At the r2SCAN level, Ba3Pb2(BO3)3Br (C2221) (remark: signs depend on the cell's orientation) shows an electro-optic coefficient r52 of 0.46 pm/V, an electro-optic coefficient r41 of 0.44 pm/V and an electro-optic coefficient r63 of 0.02 pm/V.